Simulation summary

At the r2SCAN+rVV10 level, a surface Cu atom (bonded to 2 H and O, and to Si of the adsorbate; 0.3 Å below the adsorbate-free surface's top heavy atom) beside reacted SiH2(NEt2)2 (split into C8H21N2Si (on Cu and O) and H (on Cu)) on bare Cu2O(111) (coverage 0.81 per nm²) (remark: another termination may be more stable; the surface is metastable, as it has a lower form; includes a rearrangement of the slab; other products may be lower) shows a shortest bond length Cu-H of 1.67 Å, a longest bond length Cu-H of 1.78 Å, a bond length Cu-O of 1.92 Å and a bond length Cu-Si (to the adsorbate) of 2.70 Å.